When MoCl4 on CH3/Mo(321) at a precoverage of 7.2 CH3/nm² (in-plane cell area 1.11 nm²) is calculated with rev-vdW-DF2 (remark: this method missed its lab check on clean surfaces; the layer rearranges into a higher form than its reference, and a lower one may exist; an adsorbed state may be short-lived; the search may have missed a lower arrangement of the layer), the adsorption energy ΔE_ads (exothermic negative) is -3.15 eV. We ran rev-vdW-DF2 on O-precovered Ir(111) (9.7 O per nm²) with adsorbed N2O (in-plane cell area 1.03 nm²) (remark: this method missed its lab check on clean surfaces; the search may have missed a lower arrangement of the layer) and found that its adsorption energy ΔE_ads (exothermic negative) is -0.22 eV. We ran optB88-vdW//rev-vdW-DF2 on (CH3)3CNH2 adsorbed on Ru(0001) precovered with 1.9 (Cp) per nm² (1.59 nm² cell) (remark: the same calculation in rev-vdW-DF2 missed its lab check on clean surfaces) and found that its adsorption energy ΔE_ads (exothermic negative) is -1.16 eV. We ran rev-vdW-DF2 on atomic Cl coadsorbed with a pre-existing N adlayer (11.8 atoms nm⁻²) on Si-terminated Mo3Si(110) (in-plane cell area 1.35 nm²) (remark: this method missed its lab check on clean surfaces; the surface itself rearranges; the layer rearranges into a higher form than its reference, and a lower one may exist; the layer has a lower arrangement that the search missed; may include a further rebuilding of the surface) and found that its adsorption energy ΔE_ads (exothermic negative) is -4.46 eV and its adsorption energy relative to that on the clean surface (positive = destabilized) is -1.11 eV. When CoCp2 adsorbed on chlorinated monoclinic HfO2(-111), with 2.3 terminal Cl and 6.9 bridging Cl per nm² (adsorbed without dissociation, 0.76/nm²) is calculated with rev-vdW-DF2//r²SCAN+rVV10 (remark: not checked against measurements; the gap nearly closes, so it's sensitive to the cell and method), the adsorbate binding energy Eb (more negative = stronger binding) is -0.80 eV. We ran r²SCAN+rVV10//rev-vdW-DF2 on SiH4 adsorbed on Rh(111) precovered with 2.5 Me-amd per nm² (1.57 nm² cell, Me-amd: N,N'-dimethylacetamidinate) (remark: the same calculation in rev-vdW-DF2 missed its lab check on clean surfaces; it may split as it lands; the slab's lower magnetic state isn't used) and found that its adsorption energy ΔE_ads (exothermic negative) is -0.17 eV. We ran rev-vdW-DF2//r²SCAN+rVV10 on acetylacetone (enol) adsorbed on GaN(0001), with three Cl for every four top Ga atoms (adsorbed without dissociation, 0.95/nm²) (remark: not checked against measurements; the slab has an unscreened polarization field) and found that its adsorbate binding energy Eb (more negative = stronger binding) is -0.43 eV. When NiCp(NO) adsorbed on Ni/Si-terminated NiSi(111) precovered with 2.6 H per nm² (in-plane cell area 1.16 nm²) is calculated with rev-vdW-DF2 (remark: this method missed its lab check on clean surfaces), the adsorption energy ΔE_ads (exothermic negative) is -2.27 eV and the adsorption energy relative to that on the clean surface (positive = destabilized) is 0.49 eV.